Ti2TaVSi8 (C222) was studied in DFT (r2SCAN) (remark: doubtful: it includes the strain energy of another functional's geometry), where its formation energy equals -0.47 eV/atom. Hf5C2N3 (C2/m) was studied in DFT (PBE) (remark: doubtful: it includes the strain energy of another functional's geometry), where its formation energy equals -1.61 eV/atom.